Calculated properties

Compound & System & Theory & abs(ν_imag) at the TS, rigid slab [cm⁻¹] & ZPVE correction to the forward barrier height [eV] \\
\hline
the reaction MoH2Cp2* → MoH2(Cp)* + (Cp)* on Mo(110) precovered with 6.8 O per nm² & 1.75 nm² cell & rev-vdW-DF2 & 103 & 0.00 \\